Computed values

Compound  Case  Method  Remark  Mean nearest-neighbor distance of Se [Å]  Displacement of Se from the lattice site [Å]  Mean nearest-neighbor distance of the replaced atom in the undoped host [Å]
BP:Se (F-43m, [Se] = 1.3×10²¹ cm⁻³, 3.12% of the P sublattice)  ordered doping, neutral -43m-symmetry centers, lattice parameters constrained to those of the undoped r2SCAN crystal  r2SCAN  not checked against measurements  2.076  0.00  1.964
selenium-doped 2H-MoS2 (P63/mmc) at a doping level of 3.7×10²⁰ atoms/cm³ (1% S-site substitution)  bulk layered crystal, periodic neutral dopants, undoped r2SCAN+rVV10 lattice, site symmetry 3m  r2SCAN+rVV10  not checked against measurements  2.522  0.16  2.405